Simulation summary

rev-vdW-DF2 run on α-cristobalite SiO2(101) surface with 4.9 single silanol groups per nm², band of the Hf-Cl stretch of Cl bonded to Hf (the lower in wavenumber of 2 such; one mode per cell) at the reacting site after the step Si-O-H* + HfCl4 → Si-O-HfCl3* + HCl (earlier: SiCl4 binds at O-H and loses Cl as HCl, then H2O replaces the grafted group's Cl with OH, releasing HCl (three times)), 1.6 nm² cell (remark: not checked against measurements; the product may have lower forms; less sure, as it couples to atoms that were held) finished: infrared intensity (per cell, field normal to the surface) = 0.1 km/mol
DFT-PBEsol run on hydroxylated monoclinic HfO2(-111) slab carrying 2.3 bridging and 2.3 terminal OH groups per square nanometer, band of the twist of CH2 bonded to C and Ga (mixed with the rock of CH3 bonded to C; the higher in wavenumber of 2 such; one mode per cell) at the reacting site after the step O-H* + GaEt3 → O-GaEt2* + C2H6, 1.3 nm² cell (remark: not checked against measurements; the product may have lower forms; rough, from few k-points) finished: infrared intensity (per cell, summed over both in-plane directions) = 1.3 km/mol
r2SCAN+rVV10 run on (0001)-oriented β-Si3N4 with 6.0 OH and 6.0 NH surface species per nm², band of the antisymmetric N-C stretch of CH3 bonded to N (3 modes per cell) at the reacting site after the step O-H* + Hf(NMe2)4 → O-Hf(NMe2)3* + HNMe2, 1.5 nm² cell (remark: not checked against measurements; the product may have lower forms) finished: infrared intensity (per cell, field normal to the surface) = 21 km/mol
rev-vdW-DF2 run on amorphous InGaZnO4 surface with 6.9 OH groups per nm², band of the torsion of CH3 bonded to C (2 modes per cell) at the reacting site before the step O-SiH2(NHtBu)* + H2O → O-SiH2(OH)* + tBuNH2 (earlier: SiH2(NHtBu)2 binds at O-H and loses NHtBu as tBuNH2), 1.2 nm² cell (remark: not checked against measurements; one small patch, and a learned potential made the glass) finished: infrared intensity (per cell, field normal to the surface) = 0.7 km/mol
rev-vdW-DF2 run on (2×1)-reconstructed Si(100) surface with each dimer atom capped by a single H, band of the Hf-O stretch of O bonded to C and Hf (one mode per cell) at the reacting site after the step Si-H* + Hf(MeCp)2Me(OMe) → Si-Hf(MeCp)2(OMe)* + CH4, 1.2 nm² cell (remark: not checked against measurements; the product may have lower forms) finished: infrared intensity (per cell, field normal to the surface) = 0.0 km/mol
r2SCAN+rVV10 run on hydroxylated β-Ga2O3(010), with 5.8 terminal OH and 5.8 bridging OH per nm², band of the antisymmetric Ga-O stretch of OH bonded to two Ga (mixed with the Ga-O stretch of OH bonded to Ga; 8 modes per cell), 1.4 nm² cell (remark: not checked against measurements; noisy force constants; less sure, as it couples to atoms that were held) finished: infrared intensity (per cell, field normal to the surface) = 16 km/mol
DFT-PBEsol run on adsorbate-free Ir(111), band of the umbrella of CH3 bonded to Si (3 modes per cell) at the reacting site after the step SiHMe3 → SiMe3* + H*, 1.0 nm² cell (remark: not checked against measurements; the product may have lower forms) finished: infrared intensity (per cell, field normal to the surface) = 4.6 km/mol
r2SCAN+rVV10 run on hydroxylated α-Al2O3(0001) surface with 15.3 bridging OH groups per nm², band of the Al-O stretch of OH bonded to two Al (one mode per cell) at the reacting site after the step O-H* + SiCl4 → O-SiCl3* + HCl, 1.4 nm² cell (remark: not checked against measurements; the product may have lower forms; less sure, as it couples to atoms that were held) finished: infrared intensity (per cell, field normal to the surface) = 23 km/mol
DFT-PBEsol run on AlN(10-10) with 1 ML NH2 atop surface Al and 1 ML H atop surface N (one per site), band of the Hf-N stretch of N bonded to two C and Hf (mixed with the rock of CH3 bonded to N; 2 modes per cell) at the reacting site after the step N-H* + Hf(NMe2)4 → N-Hf(NMe2)3* + HNMe2, 0.9 nm² cell (remark: not checked against measurements; the product may have lower forms) finished: infrared intensity (per cell, field normal to the surface) = 6.2 km/mol
rev-vdW-DF2 run on Ru(0001), with a quarter layer of O in hcp hollows (2×2), band of the rock of CH3 bonded to N (mixed with the antisymmetric N-C stretch of CH3 bonded to N; the lower in wavenumber of 2 such; 12 modes per cell) at the reacting site after the step Ti(NMe2)4 → Ti(NMe2)3* + NMe2*, 1.0 nm² cell (remark: not checked against measurements; the product may have lower forms) finished: infrared intensity (per cell, field normal to the surface) = 6.2 km/mol
DFT-PBEsol run on bare InAs(110), band of the rock of CH3 bonded to N (the higher in wavenumber of 2 such; one mode per cell) at the reacting site after the step SiMe3(NMe2) → SiMe3* + NMe2*, 1.6 nm² cell (remark: not checked against measurements; the product may have lower forms; rough, from few k-points) finished: infrared intensity (per cell, summed over both in-plane directions) = 78 km/mol
DFT-PBEsol run on bare Mo(110), band of the symmetric Mo-Si stretch of SiH bonded to four Mo (one mode per cell) at the reacting site after the step SiH2* → SiH* + H* (earlier: SiH4 dissociates at its bond to H, then the fragment gives H to the face), 1.1 nm² cell (remark: not checked against measurements; the product may have lower forms) finished: infrared intensity (per cell, field normal to the surface) = 0.7 km/mol
r2SCAN+rVV10 run on adsorbate-free Rh(111), band of the skeletal bend at N bonded to two C and two Rh (mixed with the rock of CH3 bonded to N; symmetric Rh-N stretch of N bonded to two C and two Rh; one mode per cell) at the reacting site after the step SiMe3(NMe2) → SiMe3* + NMe2*, 1.0 nm² cell (remark: not checked against measurements; the product may have lower forms) finished: infrared intensity (per cell, field normal to the surface) = 0.0 km/mol